DFT results

| compound | case | method | peak restoring force on the TiCl group [eV/Å] | TiCl displacement along the outward normal at peak force [Å] | polar emission angle of TiCl on clearing the surface [deg] | E∥ of TiCl as it clears the surface [eV] | internal (rotational + vibrational) kinetic energy of the ejected TiCl as it comes clear [eV] | total kinetic energy of the slab atoms at the moment the TiCl comes clear [eV] |
|---|---|---|---|---|---|---|---|---|
| initially bare TiN(100), then modified (added Cl: 5.6 per nm²) | recoil ejection of TiCl from the surface, kick along the outward normal to the group TiCl as a whole, which has 5 Ti-N bonds to the surface and whose Ti lies 2.25 Å below the highest atom, 0.71 nm² cell at 0 K, one trajectory after a recoil of 8.294 eV | r2SCAN molecular dynamics | 4.44 | 1.26 | 3 | 0.00 | 0.14 | 0.50 |